First-principles data

Calculations on interstitial Cl in Ag (Fm-3m) (under 1 bar of Cl2, if no compound forms) with r2SCAN (remark: not checked against measurements) yield a log10 of the equilibrium concentration of dissolved Cl in atoms per host atom at 100 °C of -32.4, a log10 of the equilibrium concentration of dissolved Cl in atoms per host atom at 400 °C of -19.9 and a log10 of the equilibrium concentration of dissolved Cl in atoms per host atom at 800 °C of -14.1.
Calculations on an ordered monolayer of the phosphonic acid C8H19O3P (R-PO(OH)2 → RPO3H* + ½ H2, R = octyl) on bare (0001) surface of θ-TaN ending in an Ta layer (grafting density 3.84 molecules/nm², 2 per simulation cell) with optB88-vdW on rev-vdW-DF2 geometries (remark: not checked against measurements; the uncoated surface has a lower, rebuilt form; a head's P has sunk onto the metal, so it's no plain phosphonate; a packing that reacted further is lower, so the layer may not last; a proton has passed between the heads, so the equation gives their average form) yield a per-molecule reaction energy ΔE$_r$ (from the uncoated surface and gaseous reactant, ΔE$_r$ < 0 favorable) of -4.25 eV.
Calculations on heavily Si-doped InAlP$_2$ (P-4m2) with 6.25% substitution on the In sublattice (6.8×10²⁰ cm⁻³) (ordered alloy, periodically repeated neutral dopants, lattice constants fixed at the undoped r2SCAN values, no SOC) with LAK on r2SCAN geometries (remark: the same calculation in HSE06 missed its lab check) yield an electron optical mass (pristine host, rigid-band model, same carrier concentration) of 0.462 m_0 and an unscreened plasmon energy of the undoped host at matched electron density in the rigid-band approximation (RBA) of 1.43 eV.
With rev-vdW-DF2, we obtain for the band of the bend of OH bonded to Ga (mixed with the bend of OH bonded to two Zn; one mode per cell) at the reacting site after the step O-H* + O-ZnEt* → (O)2Zn* + C2H6 (earlier: ZnEt2 binds at O-H and loses Et as C2H6) on amorphous InGaZnO4 with 6.9 OH per nm² (1.2 nm² cell) (remark: such values missed their lab check in r2SCAN+rVV10; one small patch, and a learned potential made the glass; the product may have lower forms) a vibrational frequency in the harmonic approximation of 825 cm-1.
With PBEsol on HSE06 geometries, we obtain for an iridium-on-aluminum substitution in w-AlN (charge 0, spin 1, about C3v symmetry, nucleus: Al with 4 N at 1.89 to 1.90 Å, 5.4 Å from the atom with the most spin, mean of 3 alike) (remark: the isotropic part lacks core polarization) an isotropic component of the aluminum-27 hyperfine interaction of 0.68 MHz and a b(²⁷Al) = (A$_∥$ − A$_{iso}$)/2 of 0.12 MHz.
Calculations on an O atom (bonded to 1 In, 2 Ga and 1 Zn at 1.88 to 2.61 Å) in amorphous In-Ga-Zn-O (In:Ga:Zn = 2:3:1) (pristine, quenched model 7) with r2SCAN with semicore states (remark: such values missed their lab check; a learned potential made the glass) yield a C_Q(¹⁷O) of -4.42 MHz.
Calculations on the reaction Cu(acac)2(g) + H2(g) → Cu(s) + Hacac(g) + CH3CCH(g) + CH2CO(g) + H2O(g) (Hacac: acetylacetone (enol), acac: acetylacetonate) with rev-vdW-DF2 (remark: this method missed its lab check, putting depositions too far uphill) yield a reaction energy (electronic) of 2.13 eV, a thermodynamic driving force as ΔG of reaction at 200 °C, each gas at 1 bar of 0.30 eV, a thermodynamic driving force as ΔG of reaction at 300 °C, each gas at 1 bar of -0.07 eV and a thermodynamic driving force as ΔG of reaction at 400 °C, each gas at 1 bar of -0.43 eV.
With finite-field PBEsol, we obtain for those unreacted N-H bonds that were held in place (22 per cell) around the step N-H* + SiMe2(NMe2)2 → N-SiMe(NMe2)2* + CH4 on β-Si$_3$N$_4$(0001) surface terminated with 6.0 NH$_2$ and 6.0 NH per nm² (A$_{cell}$ = 1.5 nm²) (remark: not checked against measurements; each bond is taken as a local mode) an integrated molar absorption coefficient summed over their IR stretching bands (before the step, field normal to the surface) of 222 km/mol.